First-principles data

| Formula | Case | Method | Remark | Adsorption energy (negative if bound) [eV] |
|---|---|---|---|---|
| PhSH adsorbed on amorphous SiO2 with 2.1 OSiMe3 and 2.1 OH per nm² | coverage 0.69 × 10¹⁴ cm⁻², molecular state | ωB97M-V//r2SCAN+rVV10 | not checked against measurements; one small patch, and a learned potential made the glass | -0.66 |